Calculations on LiNSn [C2/m] with r2SCAN+rVV10 yield a main component V_zz of the EFG tensor at N of -2.59 ×10²¹ V/m², an asymmetry parameter of the electric field gradient at N of 0.61, a N quadrupolar coupling constant C_Q (absolute value) of 1.28 MHz and a highest pure quadrupole resonance frequency of nitrogen of 1.15 MHz.
With r2SCAN, we obtain for V2Cr2Al [R-3m] a main component V_zz of the EFG tensor at V of 0.71 ×10²¹ V/m², an asymmetry parameter of the electric field gradient at V of 0.00, a V quadrupolar coupling constant C_Q (absolute value) of 0.893 MHz, a highest pure quadrupole resonance frequency of vanadium of 0.191 MHz, a main component V_zz of the EFG tensor at Cr of 0.59 ×10²¹ V/m² and an asymmetry parameter of the electric field gradient at Cr of 0.00.